{"formula": "electron-attachment-induced dissociation of gaseous SbBr into Sb⁻ and a neutral bromine atom", "xc": "PBE0-D3(BJ)//ωB97X-D3(BJ)", "remark": "not checked against measurements", "thermodynamic threshold energy at 0 K [eV]": 1.66}
{"formula": "gas-phase dissociative ionization e⁻ + SiBr(NMe2)3 → SiBr(NMe2)2 + NMe2⁺ + 2 e⁻", "xc": "B2GP-PLYP-D3(BJ)//ωB97X-D3(BJ)", "remark": "not checked against measurements; a ground state's spin is unsure; the ion is taken intact, though it has a lower isomer", "thermodynamic threshold energy at 0 K [eV]": 12.95}